We ran r²SCAN on Fe2ScB2C (space group #139) and found that its absorption cross section per particle volume (C_abs/V) for a small sphere immersed in water, 400 to 700 nm is 17 μm²/μm³ and its absorption cross section per particle volume (C_abs/V) for a small sphere immersed in water, 700 to 1350 nm is 5.0 μm²/μm³.
We ran r²SCAN on Pt3IrBa2Sb4 (space group #115) and found that its absorption cross section per particle volume (C_abs/V) for a small sphere immersed in water, 400 to 700 nm is 23 μm²/μm³ and its absorption cross section per particle volume (C_abs/V) for a small sphere immersed in water, 700 to 1350 nm is 6.8 μm²/μm³.
When Ga2Pt2MgY (space group #164) is calculated with r²SCAN, the absorption cross section per particle volume (C_abs/V) for a small sphere immersed in water, 400 to 700 nm is 26 μm²/μm³ and the absorption cross section per particle volume (C_abs/V) for a small sphere immersed in water, 700 to 1350 nm is 5.5 μm²/μm³.
When InY7 (space group #225) is calculated with r²SCAN, the absorption cross section per particle volume (C_abs/V) for a small sphere immersed in water, 400 to 700 nm is 26 μm²/μm³ and the absorption cross section per particle volume (C_abs/V) for a small sphere immersed in water, 700 to 1350 nm is 5.1 μm²/μm³.
We ran r²SCAN on SnNbRu2 (space group #139) and found that its absorption cross section per particle volume (C_abs/V) for a small sphere immersed in water, 400 to 700 nm is 4.8 μm²/μm³ and its absorption cross section per particle volume (C_abs/V) for a small sphere immersed in water, 700 to 1350 nm is 2.9 μm²/μm³.
When HfZrAg6 (space group Pmm2) is calculated with r²SCAN, the absorption cross section per particle volume (C_abs/V) for a small sphere immersed in water, 400 to 700 nm is 21 μm²/μm³ and the absorption cross section per particle volume (C_abs/V) for a small sphere immersed in water, 700 to 1350 nm is 5.5 μm²/μm³.
We ran r2SCAN+rVV10 on Pd3Ca4Sb8 (space group #115) and found that its absorption cross section per particle volume (C_abs/V) for a small sphere immersed in water, 400 to 700 nm is 38 μm²/μm³ and its absorption cross section per particle volume (C_abs/V) for a small sphere immersed in water, 700 to 1350 nm is 4.4 μm²/μm³.
When Cu4Ba2Sb3As (space group #115) is calculated with r²SCAN, the absorption cross section per particle volume (C_abs/V) for a small sphere immersed in water, 400 to 700 nm is 13 μm²/μm³ and the absorption cross section per particle volume (C_abs/V) for a small sphere immersed in water, 700 to 1350 nm is 12 μm²/μm³.
When Ni5Ti4Mg (space group #123) is calculated with r²SCAN, the absorption cross section per particle volume (C_abs/V) for a small sphere immersed in water, 400 to 700 nm is 11 μm²/μm³ and the absorption cross section per particle volume (C_abs/V) for a small sphere immersed in water, 700 to 1350 nm is 9.2 μm²/μm³.
We ran r²SCAN on LaMg5P4 (space group P-3m1) and found that its absorption cross section per particle volume (C_abs/V) for a small sphere immersed in water, 400 to 700 nm is 3.9 μm²/μm³ and its absorption cross section per particle volume (C_abs/V) for a small sphere immersed in water, 700 to 1350 nm is 6.6 μm²/μm³.
We ran r²SCAN on Ga4Ni5Mg (space group #123) and found that its absorption cross section per particle volume (C_abs/V) for a small sphere immersed in water, 400 to 700 nm is 24 μm²/μm³ and its absorption cross section per particle volume (C_abs/V) for a small sphere immersed in water, 700 to 1350 nm is 8.5 μm²/μm³.
We ran r²SCAN on AuFr (space group #63) and found that its absorption cross section per particle volume (C_abs/V) for a small sphere immersed in water, 400 to 700 nm is 12 μm²/μm³ and its absorption cross section per particle volume (C_abs/V) for a small sphere immersed in water, 700 to 1350 nm is 3.6 μm²/μm³.
When Ba2NiOsO6 (space group Fm-3m) is calculated with r2SCAN+U, the absorption cross section per particle volume (C_abs/V) for a small sphere immersed in water, 400 to 700 nm is 3.5 μm²/μm³ and the absorption cross section per particle volume (C_abs/V) for a small sphere immersed in water, 700 to 1350 nm is 0.32 μm²/μm³.
When Ni4La3Sb4 (space group #71) is calculated with r²SCAN, the absorption cross section per particle volume (C_abs/V) for a small sphere immersed in water, 400 to 700 nm is 17 μm²/μm³ and the absorption cross section per particle volume (C_abs/V) for a small sphere immersed in water, 700 to 1350 nm is 6.2 μm²/μm³.
When AlAu2Mg8 (space group #44) is calculated with r²SCAN, the absorption cross section per particle volume (C_abs/V) for a small sphere immersed in water, 400 to 700 nm is 9.6 μm²/μm³ and the absorption cross section per particle volume (C_abs/V) for a small sphere immersed in water, 700 to 1350 nm is 4.2 μm²/μm³.
When Ru4ZrHf5 (space group #123) is calculated with r²SCAN, the absorption cross section per particle volume (C_abs/V) for a small sphere immersed in water, 400 to 700 nm is 12 μm²/μm³ and the absorption cross section per particle volume (C_abs/V) for a small sphere immersed in water, 700 to 1350 nm is 4.8 μm²/μm³.
When Ra2TlSbO6 (space group #225) is calculated with r²SCAN, the absorption cross section per particle volume (C_abs/V) for a small sphere immersed in water, 400 to 700 nm is 4.8 μm²/μm³ and the absorption cross section per particle volume (C_abs/V) for a small sphere immersed in water, 700 to 1350 nm is 3.1 μm²/μm³.
We ran r²SCAN on Sc5As4S (space group #87) and found that its absorption cross section per particle volume (C_abs/V) for a small sphere immersed in water, 400 to 700 nm is 12 μm²/μm³ and its absorption cross section per particle volume (C_abs/V) for a small sphere immersed in water, 700 to 1350 nm is 5.6 μm²/μm³.
We ran r²SCAN on CaMg2In4 (space group I4/mmm) and found that its absorption cross section per particle volume (C_abs/V) for a small sphere immersed in water, 400 to 700 nm is 11 μm²/μm³ and its absorption cross section per particle volume (C_abs/V) for a small sphere immersed in water, 700 to 1350 nm is 3.5 μm²/μm³.
We ran r²SCAN on Rh2LaCaN2 (space group #115) and found that its absorption cross section per particle volume (C_abs/V) for a small sphere immersed in water, 400 to 700 nm is 28 μm²/μm³ and its absorption cross section per particle volume (C_abs/V) for a small sphere immersed in water, 700 to 1350 nm is 6.8 μm²/μm³.
When Ca2RhIn6 (space group P-3m1) is calculated with r²SCAN, the absorption cross section per particle volume (C_abs/V) for a small sphere immersed in water, 400 to 700 nm is 17 μm²/μm³ and the absorption cross section per particle volume (C_abs/V) for a small sphere immersed in water, 700 to 1350 nm is 3.5 μm²/μm³.
We ran r²SCAN on Pd3Sc2La (space group #123) and found that its absorption cross section per particle volume (C_abs/V) for a small sphere immersed in water, 400 to 700 nm is 26 μm²/μm³ and its absorption cross section per particle volume (C_abs/V) for a small sphere immersed in water, 700 to 1350 nm is 6.1 μm²/μm³.
We ran r²SCAN on LaPtSiN (space group P4/nmm) and found that its absorption cross section per particle volume (C_abs/V) for a small sphere immersed in water, 400 to 700 nm is 14 μm²/μm³ and its absorption cross section per particle volume (C_abs/V) for a small sphere immersed in water, 700 to 1350 nm is 12 μm²/μm³.
We ran r²SCAN on GaIr2Li4Si (space group #115) and found that its absorption cross section per particle volume (C_abs/V) for a small sphere immersed in water, 400 to 700 nm is 21 μm²/μm³ and its absorption cross section per particle volume (C_abs/V) for a small sphere immersed in water, 700 to 1350 nm is 3.8 μm²/μm³.